Computed values

[PBE0-D3(BJ)//ωB97X-D3(BJ)] homogeneous gas-phase protolytic reaction between SiH2I2 and HCOOH producing SiH2IOCHO and HI (remark: the same calculation in ωB97M-V missed its lab check on activation energies): ΔH‡(298 K) relative to separated reactants on the singlet surface = 56.1 kJ/mol